Computed values

r2SCAN meta-GGA gives YMgZn (P-62m) (remark: metallic, and in good metals electrons carry most of the heat) a carrier thermal conductivity at 300 K according to the Wiedemann–Franz law of 16 W/mK, a B/G ratio of 2.11, a longitudinal sound velocity v$_{L}$ of 4.68 km/s, a shear wave velocity of 2.52 km/s, a Debye velocity of 2.82 km/s, a Debye temperature of 297 K and a glass limit of κ$_{lat}$ of 0.68 W/mK.

r2SCAN meta-GGA predicts that trigonal SrMgZn$_{2}$Ga$_{2}$ (P-3m1, No. 164) (remark: metallic, and in good metals electrons carry most of the heat) has a carrier thermal conductivity at 300 K according to the Wiedemann–Franz law of 37 W/mK, a B/G ratio of 1.55, a longitudinal sound velocity v$_{L}$ of 4.48 km/s, a shear wave velocity of 2.64 km/s, a Debye velocity of 2.92 km/s, a Debye temperature of 317 K and a glass limit of κ$_{lat}$ of 0.72 W/mK.

r2SCAN meta-GGA predicts that cubic Nb$_{6}$VIn (Pm-3, No. 200) (remark: metallic, and in good metals electrons carry most of the heat) has a carrier thermal conductivity at 300 K according to the Wiedemann–Franz law of 10 W/mK, a B/G ratio of 2.49, a longitudinal sound velocity v$_{L}$ of 5.53 km/s, a shear wave velocity of 2.83 km/s, a Debye velocity of 3.17 km/s, a Debye temperature of 360 K and a glass limit of κ$_{lat}$ of 0.91 W/mK.

r2SCAN meta-GGA predicts that tetragonal SmB2C2 (P4/mbm) (remark: metallic, and in good metals electrons carry most of the heat) has a carrier thermal conductivity at 300 K according to the Wiedemann–Franz law of 46 W/mK, a B/G ratio of 1.37, a longitudinal sound velocity v$_{L}$ of 7.70 km/s, a shear wave velocity of 4.68 km/s, a Debye velocity of 5.17 km/s, a Debye temperature of 698 K and a glass limit of κ$_{lat}$ of 2.0 W/mK.

r2SCAN meta-GGA gives tetragonal Co$_{8}$Al (I4/mmm, No. 139) (remark: metallic, and in good metals electrons carry most of the heat) an electronic contribution to the thermal conductivity (WF law, PBEsol, 300 K) of 170 W/mK, a B/G ratio of 2.13, a longitudinal sound velocity v$_{L}$ of 6.21 km/s, a shear wave velocity of 3.34 km/s, a Debye velocity of 3.72 km/s, a Debye temperature of 497 K and a glass limit of κ$_{lat}$ of 1.4 W/mK.

r2SCAN meta-GGA predicts that BaPt5 (P6/mmm) (remark: metallic, and in good metals electrons carry most of the heat) has a carrier thermal conductivity at 300 K according to the Wiedemann–Franz law of 35 W/mK, a B/G ratio of 2.47, a longitudinal sound velocity v$_{L}$ of 3.99 km/s, a shear wave velocity of 2.05 km/s, a Debye velocity of 2.29 km/s, a Debye temperature of 254 K and a glass limit of κ$_{lat}$ of 0.62 W/mK.

r2SCAN meta-GGA predicts that Mg2NbRh4In (P4/mmm) (remark: metallic, and in good metals electrons carry most of the heat) has a carrier thermal conductivity at 300 K according to the Wiedemann–Franz law of 64 W/mK, a B/G ratio of 2.32, a longitudinal sound velocity v$_{L}$ of 5.46 km/s, a shear wave velocity of 2.86 km/s, a Debye velocity of 3.19 km/s, a Debye temperature of 382 K and a glass limit of κ$_{lat}$ of 1.0 W/mK.

r2SCAN meta-GGA gives hexagonal GaAl$_{2}$C (P6$_{3}$/mmc, No. 194) (remark: metallic, and in good metals electrons carry most of the heat) a carrier thermal conductivity at 300 K according to the Wiedemann–Franz law of 39 W/mK, a B/G ratio of 1.97, a longitudinal sound velocity v$_{L}$ of 6.76 km/s, a shear wave velocity of 3.72 km/s, a Debye velocity of 4.15 km/s, a Debye temperature of 521 K and a glass limit of κ$_{lat}$ of 1.4 W/mK.

r2SCAN meta-GGA gives tetragonal Fe$_{5}$B$_{2}$P (I4/mcm, No. 140) (remark: metallic, and in good metals electrons carry most of the heat) an electronic contribution to the thermal conductivity (WF law, PBEsol, 300 K) of 12 W/mK, a B/G ratio of 1.66, a longitudinal sound velocity v$_{L}$ of 7.20 km/s, a shear wave velocity of 4.16 km/s, a Debye velocity of 4.62 km/s, a Debye temperature of 645 K and a glass limit of κ$_{lat}$ of 1.9 W/mK.

r2SCAN meta-GGA predicts that tetragonal HoRhIn$_{5}$ (P4/mmm, No. 123) (remark: metallic, and in good metals electrons carry most of the heat) has a carrier thermal conductivity at 300 K according to the Wiedemann–Franz law of 51 W/mK, a B/G ratio of 2.08, a longitudinal sound velocity v$_{L}$ of 3.87 km/s, a shear wave velocity of 2.10 km/s, a Debye velocity of 2.34 km/s, a Debye temperature of 246 K and a glass limit of κ$_{lat}$ of 0.56 W/mK.

r2SCAN meta-GGA predicts that hexagonal Mo$_{2}$GaC (P-6m2, No. 187) (remark: metallic, and in good metals electrons carry most of the heat) has a carrier thermal conductivity at 300 K according to the Wiedemann–Franz law of 24 W/mK, a B/G ratio of 1.89, a longitudinal sound velocity v$_{L}$ of 6.63 km/s, a shear wave velocity of 3.69 km/s, a Debye velocity of 4.11 km/s, a Debye temperature of 520 K and a glass limit of κ$_{lat}$ of 1.4 W/mK.

r2SCAN meta-GGA gives C14 Laves phase KAu$_{2}$ (P6$_{3}$/mmc, No. 194) (remark: metallic, and in good metals electrons carry most of the heat) a carrier thermal conductivity at 300 K according to the Wiedemann–Franz law of 36 W/mK, a B/G ratio of 2.50, a longitudinal sound velocity v$_{L}$ of 3.02 km/s, a shear wave velocity of 1.54 km/s, a Debye velocity of 1.73 km/s, a Debye temperature of 181 K and a glass limit of κ$_{lat}$ of 0.42 W/mK.